{"compound": "Nb3Al", "space_group": "Pm-3n", "system": "O at a vacancy of Nb near Nb on Al's site", "method": "r2SCAN", "remark": "the lattice has imaginary phonons in one or more functionals; may depend on the cell's size", "relaxation volume V_rel calculated with a supercell of 216 lattice sites [Å³]": 3.9, "nearest defect atom–Nb distance [angstrom]": 2.00, "Bader net charge of the oxygen atom forming the defect [e]": -1.29}
{"compound": "non-crystalline Ga-Zn oxide of metal composition Ga:Zn = 2:1", "system": "O atom (of a hydroxyl; neighbours Zn at 1.93 Å (which has 4 O), Ga at 1.94 Å (6 O); H at 0.973 Å; 0.97 Å from the defect) at interstitial H (charge -1; as a hydroxyl; nearest metals Zn at 2.3 Å, Ga at 2.4 Å, Zn at 2.9 Å, Ga at 2.9 Å and Ga at 3.1 Å)", "method": "r2SCAN ΔSCF", "remark": "a learned potential made the glass; metals trap two of the electrons; includes a lasting rearrangement of the glass; without the cell's charged background, about 0.2 eV higher per unit of positive charge", "O 1s chemical shift in binding energy, referenced to the average of all O sites in the defect-free film [eV]": 0.68}
{"compound": "one Pb atom on free-standing monolayer 1T-PtS2 with one S vacancy in the upper face", "method": "rev-vdW-DF2 on r2SCAN+rVV10 geometries", "remark": "the same calculation in r2SCAN+rVV10 missed its lab check", "E_ads at the most favorable site, referenced to the isolated atom, positive for binding [eV]": 3.48, "energy of the lowest-energy site referenced to the adatom on the pristine sheet [eV]": -1.75}
{"compound": "ferroelectric lithium tantalate", "system": "point defect Ce_Li", "method": "HSE06", "remark": "a further charge may be stable; not checked against measurements", "highest stable charge state [e]": 3, "lowest thermodynamically stable charge state [e]": 0.00}
{"compound": "atomic C on the N-terminated ε-TaN(10-11) surface", "system": "1.2 carbon atoms per square nanometre, energetically most favourable site", "method": "BEEF-vdW on rescaled rev-vdW-DF2 geometries", "remark": "the same calculation in rev-vdW-DF2 missed its lab check on pure metals", "C adsorption energy relative to gas-phase CH4 − 2 H2 (negative = exothermic) [eV]": 1.81}
{"compound": "short-circuited metal-insulator-metal stack of hexagonal wurtzite GaN(0001) with RuO2-terminated SrRuO3(001) on both sides", "system": "8 cation monolayers thick, cubic perovskite SrRuO3 strained to fit the film, single domain", "method": "HSE06 band edges on the r2SCAN+rVV10 line-up", "remark": "this method missed its lab check; an electrode reconstructed; an interface reacted; in GaN, electron barriers came out too high and hole barriers too low", "electron barrier height for polarization directed away from the interface [eV]": 2.01, "electron barrier height for polarization directed toward the interface [eV]": 0.78, "φBp at the interface where P points from the electrode into the film [eV]": 1.26, "depth of the valence-band maximum below the electrode Fermi level (P toward the interface) [eV]": 2.49}
{"compound": "GaAl3P4", "space_group": "#215", "system": "point defect Co_Ga, chemically ordered alloy", "method": "HSE06", "remark": "less sure for a partly filled d or f shell; this method missed its lab check", "acceptor ionization energy (0/-1) [eV]": 0.32, "Ec − ε(0/-1) [eV]": 1.98}
{"compound": "Hf0.5Zr0.5O2:Ti (Pca2₁, Ti on 12.5% of cation sites)", "system": "(001) epitaxial film, biaxial strain of -2%, alloy modelled by one Hf14Zr14Ti4O64 SQS, spatially uniform switching where the spacer layers turn polar and the polar layers turn into spacers", "method": "PBEsol", "remark": "the same calculation in r2SCAN+rVV10 missed its lab check; real films switch at far lower fields", "intrinsic switching field from the maximum slope of the energy path, forward [MV/cm]": 15.9, "theoretical intrinsic coercivity from the steepest slope of the polarization-reversal path, backward [MV/cm]": 15.2}
{"compound": "HZO (HfZrO4)", "space_group": "#7", "system": "N_O–Ga_Hf, polar orthorhombic phase, Hf and Zr in alternate (001) planes, charge -1, spin 1/2, on the O site with 2 Hf and 1 Zr at a mean 2.11 Å, about C1 symmetry, nucleus: O with 1 Hf at 2.00 Å, 1 Ga at 2.10 Å and 1 Zr at 2.11 Å, 2.7 Å from the atom with the most spin", "method": "DD-PBE0 on HSE06 geometries", "remark": "this charge is never the stable one", "¹⁷O A_iso [MHz]": -5.56, "electron–nuclear dipolar coupling constant T for ¹⁷O (A∥ = A_iso + 2T) [MHz]": -3.76, "integrated spin magnetization in the atom's Voronoi volume [electrons]": 0.020}
{"compound": "CO2 adsorbed on Si-terminated Mo3Si(110) precovered with 17.0 O per nm²", "system": "surface cell area 1.35 nm²", "method": "RPBE//rev-vdW-DF2", "remark": "the same calculation in rev-vdW-DF2 missed its lab check on clean surfaces; the surface itself rearranges; the layer rearranges into a lower form than its reference; an adsorbed state may be short-lived; the layer has a lower arrangement that the search missed; the search may have missed a lower arrangement of the layer; may include a further rebuilding of the surface", "chemisorption or physisorption energy (negative if bound) [eV]": 0.08}
{"compound": "aluminum nitride (AlN)", "space_group": "#216", "system": "Si substituting for N at an intrinsic stacking fault (ISF) on (111), charge q = -1, vs. the same site in the bulk on the polar fault's lower-energy side", "method": "r2SCAN (VASP)", "remark": "not checked against measurements; uncertain by about 0.02 eV from the potential step across the fault", "relative defect energy ΔE at a hexagonal (h) site 0.3 Å from the fault mid-plane towards the anion-polar face [eV]": 0.530, "E_seg (hexagonal stacking, 2.2 Å from the fault midplane toward the cation face) [eV]": 0.654, "relative defect energy ΔE at a cubic (k) site 2.8 Å from the fault mid-plane towards the anion-polar face [eV]": 0.086, "segregation energy in a cubic-stacked layer 4.7 Å from the fault centre towards the cation face [eV]": 0.485, "segregation energy in a cubic-stacked layer 12.3 Å from the fault centre towards the cation face [eV]": 0.523}
{"compound": "non-crystalline In-Zn oxide of metal composition In:Zn = 1:2", "system": "Zn atom (bonded to 4 O; 3.79 Å from the defect) at an O vacancy holding two H (charge +2; as one H on metal and a hydroxyl; the missing O was bonded to 2 In and 2 Zn; nearest metals In at 2.1 Å, Zn at 2.1 Å, Zn at 2.4 Å, In at 2.8 Å and Zn at 3.0 Å)", "method": "HSE06 on r2SCAN geometries", "remark": "such values missed their lab check; a learned potential made the glass; the sign means little, as η is near 1", "⁶⁷Zn quadrupole coupling constant (C_Q) [MHz]": -16.8}
{"compound": "methyl-terminated OSG (SiCOH) with Me/Si = 1.0 (Si22C22O33H66 cell)", "system": "reaction Si-O + CH3OH → Si-OCH3 + H-O of one molecule with one Si-O bond, one representative site, d(Si–O) = 1.63 Å, ∠Si–O–Si = 148°, attacked Si bound to 3 O + 1 C, leaving O to 2 Si", "method": "transition-state theory on r2SCAN+rVV10", "remark": "not checked against measurements; the glass is a bond-switching model; no tunnelling or back reaction", "common logarithm of the preexponential factor A in s⁻¹ (T = 900 °C, zero-point contribution included)": 12.0}
{"compound": "(101)-oriented alpha-cristobalite SiO2 with 4.9 Q3 Si-OH surface sites per nm²", "system": "band of the Si-O stretch of O bonded to Si and Ta (mixed with the motion of the slab's own bonds; one mode per cell) at the reacting site before the step Ta-O-H* + HfCl4 → Ta-O-HfCl3* + HCl (earlier: TaCl5 binds at O-H and loses Cl as HCl, then H2O replaces the grafted group's Cl with OH, releasing HCl (four times)), cell area 1.6 nm²", "method": "r2SCAN+rVV10", "d_avg of the bonds involved in the stretching mode [angstrom]": 1.607, "interatomic force constant along the bond axis, from the Cartesian Hessian [eV/Å²]": 26.2, "band composition (share of the assigned motion) [%]": 56}
{"compound": "Al adatom on free-standing monolayer SnO", "method": "rev-vdW-DF2", "remark": "the same atoms are lower as another defect; such values missed their lab check", "ε(+2/+1) − Ev [eV]": -0.74, "Ec − ε(+2/+1) [eV]": 3.79, "absolute (+2/+1) transition level (vacuum level = 0) [eV]": -6.33, "ε(+1/0) − Ev [eV]": 0.92, "donor ionization energy (+1/0) [eV]": 2.13, "absolute (+1/0) transition level (vacuum level = 0) [eV]": -4.67}
{"compound": "the reaction Ru(dmpd)2* + O* → Ru(dmpd)* + CH3C(CH2)CHC(CH2)(CH3)O* on Ru(10-15) precovered with 5.9 O per nm²", "system": "1.69 nm² cell, dmpd: 2,4-dimethylpentadienyl", "method": "r2SCAN+rVV10//rev-vdW-DF2", "remark": "the same calculation in rev-vdW-DF2 missed its lab check on clean surfaces' barriers; the layer rearranges into a higher form than its reference, and a lower one may exist; the search may have missed a lower arrangement of the layer; DFT didn't follow the whole path", "activation barrier from reactants adsorbed at infinite separation [eV]": 1.63}
{"compound": "rhombohedral LaAlO3", "space_group": "R-3c", "system": "Mg on Al's site next to interstitial H, in its lowest form at each charge", "method": "HSE06", "remark": "rough, as the host's stress is far from linear; the supercell may bias an open shell's anisotropy; not checked against measurements", "dΔE_f/dε for (001) in-plane biaxial strain (positive in tension), q = +1, εF = 0 at the VBM [meV/%]": -292, "dE_f/dε for uniaxial stress ∥ [100] (ε > 0 in tension, q = +1, EF = E_VBM, min. over orientations) [meV/%]": -87, "max ∂E_form/∂ε for [100] uniaxial stress, tension positive, maximum taken over orientations, charge state q = +1, εF = VBM [meV/%]": -30}
{"compound": "Si2Cl6(a) → SiCl2SiCl3(a) + Cl(a) on Si-terminated NbSi2(10-12) predosed to a coverage of 5.2 Br atoms/nm²", "system": "surface cell area 1.53 nm²", "method": "rev-vdW-DF2", "remark": "DFT didn't follow the whole path", "Si-Cl separation at the saddle point for the dissociating bond [angstrom]": 2.20, "modulus of the imaginary harmonic frequency of the transition structure on a rigid slab [1/cm]": 6, "net QTAIM charge on the adsorbate in the transition state [e]": -0.46, "E_ZPE(TS) − E_ZPE(IS) [eV]": -0.03}
{"compound": "P42/nmc tetragonal ZrO2 containing 6.25% calcium and 6.25% tungsten on the metal sites", "system": "zero stress, one Zr28Ca2W2O64 special quasirandom structure (SQS)", "method": "r2SCAN+rVV10", "mean bond length around W [angstrom]": 1.868}
{"compound": "the gas-phase dissociative ionization e⁻ + Cr(C2H4)(CO)4 → Cr(CO)4⁺ + C2H4 + 2 e⁻", "method": "r2SCAN-D4//ωB97X-D3(BJ)", "remark": "not checked against measurements; a ground state's spin is unsure", "0 K thermochemical limit for the reaction [eV]": 9.20}
{"compound": "carbon (C)", "space_group": "#227", "system": "V_C–V_C, charge -1, spin 1/2, about Cs symmetry, nucleus: C with 4 C at 1.53 to 1.55 Å, 3.88 Å from the atom with the most spin, mean of 2 alike", "method": "PBEsol on HSE06 geometries", "remark": "may be spin-contaminated", "A_iso(¹³C) [MHz]": -15.5, "¹³C anisotropic hyperfine parameter b (A∥ = a + 2b) [MHz]": -2.26, "integrated spin magnetization in the atom's Voronoi volume [electrons]": -0.019}
{"compound": "reaction Mo(PhEt)2* → Mo(PhEt)* + PhEt* on Mo(321)", "system": "PhEt: ethylbenzene", "method": "harmonic transition-state theory on optB88-vdW//rev-vdW-DF2", "remark": "the same calculation in rev-vdW-DF2 missed its lab check on barriers; an adsorbate's ring lies on the surface, and has nearly left its metal; the barrier may be too low, as DFT didn't follow the whole path", "log₁₀ of the forward rate constant kf (s⁻¹) at 200 °C": 10.0, "log₁₀ of the forward rate constant kf (s⁻¹) at 300 °C": 10.6, "log₁₀ of the forward rate constant kf (s⁻¹) at 400 °C": 10.9, "log10(k_rev/s⁻¹) at 300 °C, per site at unit coverages": 7.7}
{"compound": "Zr(C2H5)I3 on aluminum-terminated D0₂₃-structured ZrAl3(110)", "method": "r2SCAN+rVV10//rev-vdW-DF2", "remark": "the same calculation in rev-vdW-DF2 missed its lab check", "formation energy relative to Zr(s), CH4(g), HI(g) and H2(g) [eV]": -5.43}
{"compound": "pristine Ag(111)", "system": "ordered monolayer of the phosphonic acid C6H2F5O3P (R-PO(OH)2 → RPO3H* + ½ H2, R = pentafluorophenyl), 3.97 molecules per square nanometre, with 2 in the computational cell", "method": "optB88-vdW on rev-vdW-DF2 geometries", "remark": "this kind of calculation missed its lab check; such changes were mostly too negative; noisy by about 0.05 eV", "ΔWF upon coating [eV]": 0.89}
{"compound": "Ti", "space_group": "P63/mmc", "system": "Ir migration by the vacancy mechanism, on Ti's site, paired with a vacancy of Ti", "method": "r2SCAN", "remark": "this method missed its lab check on differences between solutes; a lower path may be missing", "diffusion activation energy at the equilibrium vacancy concentration [eV]": 2.99, "activation energy of diffusion at a fixed vacancy concentration [eV]": 0.65}
{"compound": "decomposition of surface-bound SiHCl3 to surface-bound SiCl3 and H on Si-terminated IrSi(011) (b < a < c) bearing an Si precoverage of 7.6 per nm²", "system": "surface cell area 1.57 nm²", "method": "harmonic transition-state theory on r2SCAN+rVV10//rev-vdW-DF2", "remark": "the same calculation in rev-vdW-DF2 missed its lab check on clean surfaces' barriers; may be too fast, as any rise to the separated fragments isn't counted", "log₁₀ of the forward rate constant kf (s⁻¹) at 200 °C": 10.0, "log₁₀ of the forward rate constant kf (s⁻¹) at 300 °C": 10.3, "log₁₀ of the forward rate constant kf (s⁻¹) at 400 °C": 10.6, "base-10 logarithm of the reactive sticking coefficient at 300 °C": -1.8}
{"compound": "amorphous 2:1:3 indium-gallium-zinc oxide", "system": "O atom (bonded to 2 In and 1 Zn; 3.86 Å from the defect) at interstitial H (charge +1; as a hydroxyl; nearest metals Zn at 2.2 Å, Zn at 2.4 Å, Zn at 2.4 Å, Zn at 2.5 Å and Zn at 3.2 Å)", "method": "LAK on r2SCAN geometries", "remark": "such values missed their lab check; a learned potential made the glass; includes a lasting rearrangement of the glass", "NQCC C_Q for ¹⁷O [MHz]": -1.89}
{"compound": "amorphous In-Ga oxide (In:Ga = 2:1)", "system": "O atom (bonded to 1 In and 3 Ga at 1.86 to 2.65 Å), defect-free, quenched sample 4", "method": "LAK on r2SCAN geometries", "remark": "such values missed their lab check; a learned potential made the glass", "NQCC C_Q for ¹⁷O [MHz]": 4.89}
{"compound": "fifth transition state in the aqueous cleavage of the Si-N bond of Si(NH2)F2-NHSiH3 (a cluster model of silicon nitride) by H2F3⁻", "system": "3 further explicit waters, etchant at 1 mol/L, associative path; at this point: Si-N breaks", "method": "B3LYP-D4/C-PCM", "Si(central)–N(leaving) bond length [angstrom]": 3.163, "magnitude of the imaginary frequency ν‡ [1/cm]": 62}
{"compound": "4H-silicon carbide", "system": "O_i–Sc_Si, 4H polytype, charge -1, Cs symmetry, local vibrational mode: the 3rd highest of 3, in a phonon gap", "method": "HSE06 at r2SCAN's lattice", "remark": "its lab check passed, but had no case like this", "harmonic wavenumber [1/cm]": 662}
{"compound": "zinc-blende AlAs", "space_group": "F-43m", "system": "C on As's site next to Si on Al's site, charge 0, C3v symmetry, local vibrational mode: the 5th highest of 5 found about its light atoms, in a phonon gap", "method": "r2SCAN", "remark": "its lab check passed, but had no case like this; further local modes may be missing", "harmonic wavenumber [1/cm]": 254, "harmonic wavenumber for ²⁸Si → ³⁰Si isotopic substitution at the Si atom of the defect [1/cm]": 252, "harmonic frequency with ¹³C substituted for ¹²C at the defect C atom [1/cm]": 253}
{"compound": "gaseous COBr", "system": "name: bromooxocarbon", "method": "binary-encounter-Bethe (BEB) theory on G0W0 levels//ωB97X-D3(BJ)", "remark": "not checked against measurements", "total electron impact ionisation cross-section at 100 eV [Å²]": 6.91, "total electron impact ionisation cross-section at 200 eV [Å²]": 5.48, "total electron impact ionisation cross-section at 500 eV [Å²]": 3.23, "total electron impact ionisation cross-section at 1000 eV [Å²]": 1.96}